Simulation summary

Crystal, Space group, Functional, Mean atomic volume [Å^3/atom]
MgAgP, P4/nmm, DFT (r2SCAN), 17.7